Calculated properties

r2SCAN's bands fitted to HSE06's (with spin-orbit coupling) gives Sc₂SeS₂ [Immm, orthorhombic] an input bandgap (HSE06+SOC) of 2.09 eV. r2SCAN's bands fitted to HSE06's (with spin-orbit coupling) gives BiSc3S6 [P21/m] an input bandgap (HSE06+SOC) of 1.99 eV. r2SCAN's bands fitted to HSE06's (with spin-orbit coupling) predicts that Cd2Sn2AsP3 [C2] has an input bandgap (HSE06+SOC) of 0.93 eV. r2SCAN's bands fitted to HSE06's (with spin-orbit coupling) gives NaInS₂ [R-3m, rhombohedral] an input bandgap (HSE06+SOC) of 2.80 eV. r2SCAN's bands fitted to HSE06's (with spin-orbit coupling) predicts that Tl₂HfTe₃ [P2₁/m, monoclinic] (temperature: 600, bands: hse06, carriers: holes, doping: 19) has an input bandgap (HSE06+SOC) of 0.27 eV. r2SCAN's bands fitted to HSE06's (with spin-orbit coupling) predicts that wurtzite-stannite Cu₂CdGeS₄ [Pmn2₁, orthorhombic] has an input bandgap (HSE06+SOC) of 1.71 eV. r2SCAN's bands fitted to HSE06's (with spin-orbit coupling) predicts that Rb₅AuI₄ [I4/mmm, tetragonal] (temperature: 300, bands: hse06, carriers: holes, doping: 19) has an input bandgap (HSE06+SOC) of 3.47 eV. r2SCAN's bands fitted to HSE06's (with spin-orbit coupling) predicts that CuAlTe2 [I-42d] has an input bandgap (HSE06+SOC) of 2.05 eV.